Simulation summary

[r²SCAN ΔSCF] amorphous Ga-Zn mixed oxide with a molar Ga-to-Zn ratio of 1:5, Zn atom (with a share of the trapped electrons; neighbours O at 2.02, 2.03 and 2.24 Å; nearest metal Zn at 2.45 Å; 3.75 Å from the defect) at interstitial H (charge -1; as a hydroxyl; nearest metals Ga at 2.4 Å, Zn at 2.6 Å, Zn at 2.7 Å, Zn at 2.8 Å and Zn at 2.8 Å) (remark: not checked against measurements; a learned potential made the glass; metals trap two of the electrons, and in HSE06 such forms are almost never as stable as charge +1; includes a lasting rearrangement of the glass; without the cell's charged background, about 0.2 eV higher per unit of positive charge): core-level Zn 2p binding-energy shift (relative to its element's mean in the defect-free film) = -0.09 eV